First-principles data

Q: What does EAM (force field) give for the Ni2 Pd1 (11-20) surface [P-3m1] (6.5 Å film)?
A: The surface formation energy is 1.78 J m-2.

Task: estimate the DFT (PBEsol) result for the (10-10) surface of wurtzite AlP [P63mc] (16.7 Å film).
Answer: surface formation energy 0.88 J m-2

Q: What does DFT (PBEsol) give for the (101) surface of Th2Al [I4/mcm] (9.0 Å film)?
A: The surface formation energy is 1.40 J m-2.

Task: estimate the revPBE+D3(BJ) result for the Au1 In1 (110) surface [P4/mmm] (7.8 Å film) (remark: doubtful: it includes the strain energy of another functional's geometry).
Answer: surface formation energy 0.95 J m-2

Task: estimate the PET-OMat-S (machine-learned potential) result for the (100) surface of BaFe2PAs [I4mm] (7.7 Å film).
Answer: surface formation energy 1.08 J m-2

Task: estimate the EAM (force field) result for the (11-20) surface of CoFe [P-6m2] (4.9 Å film).
Answer: surface formation energy 2.02 J m-2

Task: estimate the DFT (PBE) result for the ordered GaP₀.₄As₀.₆ (100) surface [Imm2] (5.9 Å film) (remark: doubtful: it includes the strain energy of another functional's geometry).
Answer: surface formation energy 0.70 J m-2

Task: estimate the DFT (PBE) result for the (110) surface of rutile WO2 [P42/mnm] (14.0 Å film) (remark: doubtful: it includes the strain energy of another functional's geometry).
Answer: surface formation energy 1.52 J m-2

Task: estimate the r2SCAN+rVV10 result for the B1 Pd3 (001) surface [Pnma] (9.7 Å film) (remark: doubtful: it includes the strain energy of another functional's geometry).
Answer: surface formation energy 1.82 J m-2

Q: What does PET-OMat-S (machine-learned potential) give for the As2 In3 N1 (11-20) surface [P3m1] (4.0 Å film)?
A: The surface formation energy is 0.24 J m-2.

Task: estimate the MACE-MPA-0+D3(BJ) (machine-learned potential) result for the Al3 Ga1 In2 N6 (10-10) surface [P31m] (14.8 Å film).
Answer: surface formation energy 1.82 J m-2

Q: What does PET-MAD-S 1.6 (machine-learned potential) give for the (11-20) surface of Hg2Zn3S4Se [R3m] (7.9 Å film)?
A: The surface formation energy is 0.30 J m-2.